GGA-PBE run on Rb2TeCl3Br3 (R3m), +4.5% uniaxial strain along [11-20] (remark: doubtful) finished: mean electron effective mass = 0.49 m_e